Calculated properties

According to LAK on r2SCAN geometries, an O atom (bonded to 1 In, 1 Ga and 1 Zn; 3.65 Å from the defect) at interstitial H (charge -1; as a hydroxyl; nearest metals Ga at 2.5 Å, Ga at 2.7 Å, In at 2.7 Å, Zn at 2.7 Å and Ga at 2.8 Å) in amorphous InGaZnO4 (remark: such values missed their lab check; a learned potential made the glass; it may ionize in a larger cell; metals trap two of the electrons, and in HSE06 such forms are almost never as stable as charge +1; includes a lasting rearrangement of the glass; the sign means little, as η is near 1) has a nuclear quadrupole coupling constant C_Q of ¹⁷O of -1.85 MHz.

At the r2SCAN+rVV10 level, dysprosium-doped wurtzite GaN (33.3% of cation sites) (unstressed, disorder represented by a single Ga32Dy16N48 quasirandom cell) shows an average volume per cation of 26.51 Å3, a c/a of 1.566 and a mean u parameter of 0.3882.

According to HSE06 hybrid DFT, Sc_Si in alpha-quartz SiO2 (spin-polarized, total moment 1 μB at charge state 0 and 0 μB at charge state -1) has a ΔQ (0/-1) of 2.62 amu^½ Å and a maximum displacement of any atom between the q = 0 and q = -1 geometries of 0.20 angstrom.

At the ωB97M-V level, the gas-phase reaction InBr3 + HF → InFBr2 + HBr shows a size of the imaginary frequency along the reaction coordinate at the transition state of 149 cm⁻¹, a d_TS(F-H), breaking bond of 1.596 angstrom, a d_TS(In-Br), breaking bond of 2.822 angstrom, a length of the incipient Br-H bond at the first-order saddle point of 1.487 angstrom and a length of the incipient In-F bond at the first-order saddle point of 2.013 angstrom.